formula; case; method; remark; near-Fermi-level density of states (DOS, window half-width ≈ 0.2 eV) [states/eV per atom]; spin polarization near the Fermi level [%]
Ti-Ag-Al compound TiAg2Al; slab model of the (110) surface, thickness: approx. 8 Å; rMS-RPBEl; doubtful; 0.637; 26.62